Simulation summary

- Ag₂CdIn (space group Pmm2): SevenNet-l3i5 (machine-learned potential) modulus of rigidity (Hill average) 6.99 GPa, Young's modulus (Voigt–Reuss–Hill average) 20.20 GPa, Poisson's ratio (Voigt–Reuss–Hill average) 0.444, longitudinal acoustic velocity (polycrystalline average) 2.766 km s⁻¹, transverse acoustic velocity vT in polycrystalline form 0.877 km s⁻¹, θD from the mean sound velocity 109.1 K
- Pd₃Nb₂Te₈ (space group Pbam): PET-OMat-S+D3(BJ) (machine-learned potential) modulus of rigidity (Hill average) 21.77 GPa, Young's modulus (Voigt–Reuss–Hill average) 55.63 GPa, Poisson's ratio (Voigt–Reuss–Hill average) 0.278, longitudinal acoustic velocity (polycrystalline average) 3.049 km s⁻¹, transverse acoustic velocity vT in polycrystalline form 1.691 km s⁻¹, θD from the mean sound velocity 190.3 K
- HfZr2N3 (space group P2/m): MACE-MPA-0 (machine-learned potential) modulus of rigidity (Hill average) 127.6 GPa, Young's modulus (Voigt–Reuss–Hill average) 328.7 GPa, highest phonon frequency at q = 0 for the cell used in the calculation 479.3 cm^-1, relative energy E_rel (reference: P21/m ordering) 6.055 meV per atom, Poisson's ratio (Voigt–Reuss–Hill average) 0.288, longitudinal acoustic velocity (polycrystalline average) 6.804 km s⁻¹
- GeSi₄C₅ (space group P3m1), cell parameters taken from SnSi₄C₅: GFN1-xTB (tight binding) modulus of rigidity (Hill average) 128.8 GPa, Young's modulus (Voigt–Reuss–Hill average) 313.3 GPa, elastic stiffness constant C11 376.8 GPa, elastic stiffness constant C12 108.0 GPa, elastic stiffness constant C13 69.29 GPa
- Sn₂HfGeN₄ (space group Cm): PET-OMat-S (machine-learned potential) modulus of rigidity (Hill average) 44.16 GPa, Young's modulus (Voigt–Reuss–Hill average) 112.5 GPa, Poisson's ratio (Voigt–Reuss–Hill average) 0.274, longitudinal acoustic velocity (polycrystalline average) 4.465 km s⁻¹, transverse acoustic velocity vT in polycrystalline form 2.490 km s⁻¹, θD from the mean sound velocity 328.5 K
- MnH₂O₂ (space group P-3m1), cell parameters taken from MgH₂O₂: DFT (LDA) modulus of rigidity (Hill average) 40.56 GPa, Young's modulus (Voigt–Reuss–Hill average) 107.3 GPa, elastic stiffness constant C11 179.7 GPa, elastic stiffness constant C12 93.34 GPa, elastic stiffness constant C13 61.56 GPa, elastic stiffness constant C33 137.4 GPa
- rock-salt InN (space group Fm-3m): r2SCAN+SOC modulus of rigidity (Hill average) 111.2 GPa, Young's modulus (Voigt–Reuss–Hill average) 279.3 GPa, elastic stiffness constant C11 300.5 GPa, elastic stiffness constant C12 135.0 GPa, elastic stiffness constant C44 135.6 GPa
- MgZnO₂ (space group P3m1): DFT-PBEsol modulus of rigidity (Hill average) 43.18 GPa, Young's modulus (Voigt–Reuss–Hill average) 116.9 GPa, energy difference ΔE with respect to the R3m phase -15.17 meV per atom
- SnSiO₄ (space group P2₁): rigid-ion Morse (force field) (remark: doubtful: it relaxed to a cell whose proportions differ from the given one's by over 8%) modulus of rigidity (Hill average) 30.20 GPa, Young's modulus (Voigt–Reuss–Hill average) 62.80 GPa, Poisson's ratio (Voigt–Reuss–Hill average) 0.040, longitudinal acoustic velocity (polycrystalline average) 3.959 km s⁻¹, transverse acoustic velocity vT in polycrystalline form 2.741 km s⁻¹, θD from the mean sound velocity 363.9 K
- In₂SeS (space group P-6m2): SevenNet-l3i5+D3(BJ) (machine-learned potential) modulus of rigidity (Hill average) 12.75 GPa, Young's modulus (Voigt–Reuss–Hill average) 33.99 GPa, elastic stiffness constant C11 68.40 GPa, elastic stiffness constant C12 35.39 GPa, elastic stiffness constant C13 16.32 GPa, elastic stiffness constant C33 46.32 GPa
- MnSe (space group P63mc): DFT-PBE (remark: not the ground state) modulus of rigidity (Hill average) 13.08 GPa, Young's modulus (Voigt–Reuss–Hill average) 36.14 GPa, elastic stiffness constant C11 69.09 GPa, elastic stiffness constant C12 43.80 GPa, elastic stiffness constant C13 39.27 GPa, elastic stiffness constant C33 72.09 GPa
- hexagonal WSi2 (space group P6222): SevenNet-0 (machine-learned potential) modulus of rigidity (Hill average) 41.21 GPa, Young's modulus (Voigt–Reuss–Hill average) 116.3 GPa, elastic stiffness constant C11 279.4 GPa, elastic stiffness constant C12 160.8 GPa, elastic stiffness constant C13 207.6 GPa, elastic stiffness constant C33 247.7 GPa; vs measured: WSi2 (I4/mmm): shear modulus = 204 GPa, Young's modulus = 468 GPa
- SrPbO₃ (space group Pm-3m): AM05 modulus of rigidity (Hill average) 63.59 GPa, Young's modulus (Voigt–Reuss–Hill average) 161.8 GPa, elastic stiffness constant C11 256.5 GPa, elastic stiffness constant C12 49.50 GPa, elastic stiffness constant C44 45.40 GPa, Poisson's ratio (Voigt–Reuss–Hill average) 0.272
- NaInSTe (space group I212121): PET-OMat-S (machine-learned potential) (remark: doubtful: it relaxed to a cell whose proportions differ from the given one's by over 8%) modulus of rigidity (Hill average) 7.73 GPa, Young's modulus (Voigt–Reuss–Hill average) 20.79 GPa
- ScCu₂InO₄ (space group P2/m): DFT-PBE modulus of rigidity (Hill average) 38.55 GPa, Young's modulus (Voigt–Reuss–Hill average) 105.0 GPa, Poisson's ratio (Voigt–Reuss–Hill average) 0.361, longitudinal acoustic velocity (polycrystalline average) 5.786 km s⁻¹, transverse acoustic velocity vT in polycrystalline form 2.696 km s⁻¹
- CrNiSe₂ (space group P-3m1): MACE-MPA-0 (machine-learned potential) modulus of rigidity (Hill average) 14.96 GPa, Young's modulus (Voigt–Reuss–Hill average) 42.39 GPa, elastic stiffness constant C11 117.5 GPa, elastic stiffness constant C12 77.30 GPa, elastic stiffness constant C13 61.90 GPa, elastic stiffness constant C33 129.7 GPa